DFT results

3C-SiC (F-43m), Hf on C's site, neutral, Hf relaxed off the site, like an interstitial beside a vacancy
functional: HSE06 (partly with r²SCAN force constants) + T-matrix
remark: not checked against measurements; from a small supercell, whose images affect the defect strongly
lowest phonon resonance frequency (sharp or broad resonance) in the scattering phase shifts: 3.2 THz